{"formula": "SnCd5S2Te4", "sg": "Cm", "xc": "DFT (PBEsol)", "density of states within about 0.4 eV of the Fermi level [states/eV per atom]": 0.213}
{"formula": "ordered Ta1.5Nb0.5Ru", "sg": "Amm2", "xc": "rev-vdW-DF2", "density of states within about 0.4 eV of the Fermi level [states/eV per atom]": 0.848}
{"formula": "Sr2Au2PSb", "sg": "Amm2", "xc": "r2SCAN meta-GGA", "density of states within about 0.4 eV of the Fermi level [states/eV per atom]": 0.185, "highest zone-centre vibration of the computed cell [cm⁻¹]": 237.4}
{"formula": "SrHg2Al2", "sg": "Fmmm", "xc": "r2SCAN meta-GGA", "density of states within about 0.4 eV of the Fermi level [states/eV per atom]": 0.358, "highest zone-centre vibration of the computed cell [cm⁻¹]": 239.4}
{"formula": "magnetite (Fe3O4)", "sg": "Fd-3m", "xc": "r2SCAN meta-GGA", "density of states within about 0.4 eV of the Fermi level [states/eV per atom]": 0.474, "spin polarisation near the Fermi level [%]": -99.89, "largest spin moment on one atom [μB]": 3.962, "experimental value": "ordered moment 3.7 μB (powder, for Fe, 298 K, B (octahedral) site, room temperature uncertain)"}
{"formula": "MnPdNi10", "sg": "C2/m", "xc": "PBEsol+SOC", "density of states within about 0.4 eV of the Fermi level [states/eV per atom]": 1.393, "largest spin moment on one atom [μB]": 3.306, "largest orbital moment on one atom, in size [μB]": 0.045}
{"formula": "VCr3", "sg": "Fm-3m", "xc": "vdW-DF3-opt2", "density of states within about 0.4 eV of the Fermi level [states/eV per atom]": 0.604, "energy of mixing from V and Cr in the Im-3m structure [meV/atom]": -68.42}
{"formula": "HfTaSi2O7", "sg": "C2", "xc": "DFT (PBEsol)", "density of states within about 0.4 eV of the Fermi level [states/eV per atom]": 0.257}
{"formula": "MgY2ScN", "sg": "P4/mmm", "xc": "vdW-DF-C09", "density of states within about 0.4 eV of the Fermi level [states/eV per atom]": 0.730}
{"formula": "Nb8AsP7", "sg": "Cmm2", "case": "at 12 GPa", "xc": "N12", "density of states within about 0.4 eV of the Fermi level [states/eV per atom]": 0.209}
{"formula": "Ca2Rh3Mg", "sg": "R-3m", "xc": "HSE06 hybrid DFT", "remark": "doubtful: the average over energy may be far from the value at the Fermi level itself, and can even change the other way", "density of states within about 0.4 eV of the Fermi level [states/eV per atom]": 0.428}
{"formula": "In2S", "sg": "P-3m1", "xc": "SCAN+rVV10", "remark": "doubtful", "density of states within about 0.4 eV of the Fermi level [states/eV per atom]": 0.309}